1. InNdBa3O6 [R-3c]: hybrid DFT (HSE06) (remark: 4f levels left out) calculated band-gap energy 3.90 eV
2. ScAgYNaO4 [P21/m]: hybrid DFT (HSE06) calculated Eg (direct) 4.21 eV
3. Mo3SeF24 [Fm-3m]: optB86b-vdW density ρ 2.69 g/cc, energy relative to the most stable decomposition products 30 meV atom⁻¹
4. V7Nb3O20 [Cm]: DFT (r2SCAN) cell volume per atom 10.5 Å^3/atom